Calculated properties

compound & space group & theory & shear modulus of elasticity [GPa] & modulus of elasticity [GPa] \\
\hline
SnHf$_3$N$_2$ & #194 & r2SCAN meta-GGA & 113 & 282 \\